First-principles data

Al₂PSb [#160], neutral P-on-Al antisite defect (next to 3 P and 1 Sb), 28-atom supercell; HSE06@PBE; calculated maximum bandgap in the neighbourhood of the Fermi energy 0.979 eV; calculated E_gap (HOMO-LUMO) 0.979 eV
rutile-type iridium dioxide, Fe atom occupying an Ir lattice site, 1/8 substitution; PBEsol; ΔE_sub -1.32 eV
MnPd [P4/mmm], neutral Pd vacancy, 32-atom cell; PBEsol; density of electronic states g(E) within roughly 0.4 eV on either side of the Fermi level 0.538 states/eV per atom; total magnetic moment per cell 0.001 μ_B; largest single-site spin moment (m_max) 3.683 μ_B
2H-molybdenum diselenide [#194], Sb atom occupying a Mo lattice site, 1/8 substitution; vdW-DF-C09 (remark: doubtful: it includes the strain energy of another functional's geometry); ΔE_sub 4.69 eV
WMoGeSi₃ [#99], Pb atom occupying a Mo lattice site, 1/4 substitution; r2SCAN; ΔE_sub 8.03 eV
In₅P₂Sb₃ [#44]; PET-MAD-S 1.6 (machine-learned potential); θ_D from the mean sound velocity 222.3 K
cristobalite-like boron phosphate, neutral P vacancy defect, 48-atom simulation cell, with respect to the elemental phases; PBE+D3(BJ) (remark: doubtful: it includes the strain energy of another functional's geometry); formation energy E_f 15.34 eV
InGaSSe [#160]; PBE+D3(BJ); hole effective mass (harmonic mean over directions) 0.243 m₀
NbReSi [#189]; PW91; density of electronic states g(E) within roughly 0.4 eV on either side of the Fermi level 0.574 states/eV per atom
YSc₂N₃ [#12], (010)-oriented surface, t_film = 14.8 Å; PBE; mean nearest-neighbour distance 2.216 Å; film thickness t from the outermost nuclear positions 13.21 Å; minimum distance between any two atoms 2.093 Å
Co₅Pd₃N₂ [#139]; PBE; density of electronic states g(E) within roughly 0.4 eV on either side of the Fermi level 1.168 states/eV per atom; spin polarization P close to the Fermi level -64.75 %; largest single-site spin moment (m_max) 1.641 μ_B
alpha-quartz GeO2 [P3221], (0001) surface, 5.7 Å film; PBE+D3(BJ) (remark: doubtful: it includes the strain energy of another functional's geometry); surface energy per unit area 1.75 J m⁻²
monoclinic hafnia [#14], (010)-oriented surface, t_film = 10.3 Å; SCAN; electron affinity χ 1.61 eV; vs experimental value: HfO2 (phase not stated): electron affinity = 2.5 eV
Ge₂SiN₄ [#6]; MACE-MPA-0 (machine-learned potential); atomic volume 11.9 A^3/atom
hexagonal iron(II) telluride [#194], (11-20)-oriented surface, t_film = 8.0 Å; rVV10; density of electronic states g(E) within roughly 0.4 eV on either side of the Fermi level 1.166 states/eV per atom; spin polarization P close to the Fermi level -37.54 %; largest single-site spin moment (m_max) 1.828 μ_B
ZrTaNb₂N₄ [#156], Sb atom occupying a Ta lattice site, 1/4 substitution; r2SCAN; density of electronic states g(E) within roughly 0.4 eV on either side of the Fermi level 0.268 states/eV per atom
In₂NAs [#160], Hg atom occupying an In lattice site (3-fold site), 1/14 substitution; LDA; density of electronic states g(E) within roughly 0.4 eV on either side of the Fermi level 0.177 states/eV per atom
YInN₂ [#141], (001)-oriented surface, t_film = 9.3 Å; LAK; calculated smallest direct gap 0.630 eV
silicon dioxide [#9], (010)-oriented surface, t_film = 12.8 Å; WC; electron affinity χ 4.49 eV; vs experimental value: SiO2 (phase not stated): electron affinity = 0.9 eV
PtPdTe₄ [#14]; PET-MAD-S 1.6 (machine-learned potential); Voigt–Reuss–Hill shear modulus 11.94 GPa; polycrystalline Young's modulus (Hill) 34.01 GPa
AlGa₃PAs₂Sb [#1], neutral P vacancy defect, 32-atom supercell; PBEsol; calculated E_gap (HOMO-LUMO) 0.000 eV
Cu₄BiAs₂PS₄ [#6]; PBE (remark: doubtful: it includes the strain energy of another functional's geometry); formation energy from the elements -0.14 eV/atom
CdHg₅S₆ [#157]; PBEsol; mixing energy relative to CdS and HgS in the P63mc structure 2.057 meV/atom
Si₂C₃, film with its surfaces parallel to the (001) planes, ~8 Å thick, outermost Si replaced by Sn; revPBE; calculated electronic band gap 0.00 eV